Computed values

Within r²SCAN+D3(BJ)-ATM, a two-dimensional structure of Ca$_2$HgBr$_6$ in C2/m (1 layer thick) is found to have a formation energy of -1.85 eV per atom.
Within r²SCAN0, ordered In$_{0.2}$Ga$_{0.8}$P$_{0.8}$Sb$_{0.2}$ in Imm2 is found to have a calculated widest gap near the Fermi level of 1.585 eV and a calculated gap between filled and empty levels of 1.585 eV.
Within EAM (force field), Ta4Mo in R-3m is found to have a lowest optical phonon at the zone centre (negative if imaginary) of 112.2 cm⁻¹.
A sheet of CuC4NH3I in P-1 (1 layer) was studied in DFT (LDA), where its electron affinity equals 3.85 eV.
Within HSE03, MgPb2S2Se in P3m1 is found to have a calculated smallest direct gap of 1.107 eV.
The (001) face of ZrTaSi in I4/mmm (7.3 Å thick film) was studied in DFT (LDA) (remark: doubtful: it includes the strain energy of another functional's geometry), where its surface energy equals 2.00 J/m².
A Mn atom occupying a W lattice site (Mn$_\text{W}$) in 2H-WTe$_2$ in P6$_3$/mmc (1 of 8 replaced) was studied in DFT (r2SCAN), where its net spin moment of the cell equals 1 μB and its largest spin moment on one atom equals 3.453 μB.
Within MACE-MPA-0 (machine-learned potential), the (110) face of CdS in P4$_2$/mnm (12.5 Å thick film) is found to have a surface energy of 0.90 J/m².